Computed values

## Cu₂InAlS₄ (P3̄m1)
GGA-PBE results
directional harmonic mean hole mass ⟨1/mh*⟩⁻¹: 0.786 m₀
Hill shear modulus: 18.35 GPa
VRH-averaged elastic modulus E: 50.36 GPa
elastic stiffness coefficient c11: 83.80 GPa
elastic stiffness coefficient c12: 34.30 GPa